Compound  Symmetry  Method  Result
EuPaO4  R-3m  r2SCAN  E_hull 0.0 meV/atom; cohesive energy 7.07 eV atom⁻¹; calculated density 9.27 g/cc; formation energy per atom including spin-orbit coupling -3.775 eV atom⁻¹
BaF6Pd  R-3m  r2SCAN  Pugh's ratio B/G 2.29; speed of sound (longitudinal) 4.19 km/s; shear wave velocity 2.20 km/s; average sound speed v_avg 2.46 km/s; Debye temperature θD 301 K; κ_min 0.81 W m-1 K-1
cristobalite-type NOP  I212121  r2SCAN  stiffness coefficient c44 62.8 GPa; stiffness coefficient c55 71.8 GPa; stiffness coefficient c66 53.1 GPa
CoPd2Al3  P4/mmm  r2SCAN  DOS(EF) 0.33 per eV per atom